Calculated properties

Calculations on an unsupported (111) nanosheet comprising 5 cationic layers of c-HfO2 (Fm-3m) (NH substituted for O on both faces, 2 per face per 44 Å² cell) with r²SCAN+rVV10 (remark: not checked against measurements; the film left that phase as it relaxed, and what it became depends on the search) yield a mean nearest-neighbor cation–anion distance in cation layer 1 from the surface (two-face average) of 2.180 Å, a mean nearest-neighbor cation–anion distance in cation layer 2 from the surface (two-face average) of 2.151 Å and a mean nearest-neighbor cation–anion distance in cation layer 3 from the surface (two-face average) of 2.151 Å.